DFT results

When an As atom (bonded to 1 Si at 2.42 Å and 3 In at 2.67 to 2.74 Å; bonded to the added Si; 1.9 Å into the InAs from the interface) at an In dangling bond (backed by two As and one O) with Si in place of the In (charge +1; spin moment 1 μB; 0.1 Å into the InAs from the interface) in a stack of HfO2 on InAs(001) with In termination is calculated with PBEsol ΔSCF on HSE06 geometries (remark: atoms' shifts narrowly missed their lab check; one small model of the interface), the As 3d initial-state shift with respect to the average binding energy in the interior of the InAs without the defect is 0.32 eV and the final-state contribution to the As 3d binding-energy shift relative to the mean line inside defect-free InAs is -0.03 eV.